Re substituting for Si (4-fold site) in BaSi4O9 in P-6c2 (1 in 8) was studied in DFT-LDA, where its calculated gap between filled and empty levels equals 0.320 eV.
Sb$_{S}$ (site 3 of 4) in Cd$_4$HgS$_4$Te in Cm (1 in every 12 substituted) was studied in rev-vdW-DF2, where its calculated gap between filled and empty levels equals 0.000 eV.
Within rev-vdW-DF2, Ag$_{Ru}$ in intermetallic RuAl$_2$ in I4/mmm (1 in every 16 substituted) is found to have a calculated gap between filled and empty levels of 0.000 eV.
Neutral V$_{Sb}$ (site 2 of 3) in Ga$_2$PSb in P1 (24-atom simulation cell) was studied in r2SCAN meta-GGA, where its calculated gap between filled and empty levels equals 0.000 eV.
Neutral V$_{H}$ in barium aluminum tin hydride (BaAlSnH) in P3m1 (36-atom simulation cell) was studied in mBJ, where its calculated gap between filled and empty levels equals 0.000 eV.
Within DFT-LDA, GeS$_4$SeSn$_4$ in Cm is found to have a calculated gap between filled and empty levels of 0.040 eV.
Within HSE06+D3(BJ), N substituting for O (site 3 of 3) in V2O5 in P21/c (5% N) is found to have a calculated gap between filled and empty levels of 2.408 eV, a net spin moment of the cell of 1 μB and a largest spin moment on one atom of 0.648 μB.
Within DD-RSH-CAM, Pb$_{Ga}$ (site 4 of 4) in Ga$_4$S$_3$Se in P$\bar{6}$m2 (1 in every 24 substituted) is found to have a calculated gap between filled and empty levels of 0.978 eV, a net spin moment of the cell of 1 μB and a largest spin moment on one atom of 0.152 μB.
Within vdW-DF3-opt1, Hg$_3$SeTe$_2$ in P3m1 is found to have a calculated gap between filled and empty levels of 0.000 eV.
Within r2SCAN50, neutral Ar$_{i}$ in yttrium ruthenium iodide (Y$_6$RuI$_{10}$) in P$\bar{1}$ (34-atom simulation cell) is found to have a calculated gap between filled and empty levels of 2.663 eV.
Within r2SCAN+rVV10, P$_{S}$ in HfS$_2$Se$_6$Sn$_3$ in P2/m (1 in every 4 substituted) is found to have a calculated gap between filled and empty levels of 0.000 eV.
Within DFT (PBEsol), In4GaP2Sb3 in P1 is found to have a calculated gap between filled and empty levels of 0.000 eV.
Within HSE06 hybrid DFT, silver iron zirconium fluoride (AgFeZr$_2$F$_{11}$) in C2/m is found to have a calculated gap between filled and empty levels of 3.743 eV and a largest spin moment on one atom of 3.610 μB.
Within HSE06 hybrid DFT, As$_3$Ga$_7$InSb$_5$ in Pm is found to have a calculated gap between filled and empty levels of 0.149 eV.
Within HSE06 hybrid DFT, a neutral Sn interstitial in Sn2Ge6SeTe7 in P1 (32-atom cell) is found to have a calculated gap between filled and empty levels of 0.000 eV.
Within B3PW91, P substituting for S (site 3 of 4) in Cd4Zn3S4Se3 in R3m (1 in 12) is found to have a calculated gap between filled and empty levels of 0.000 eV.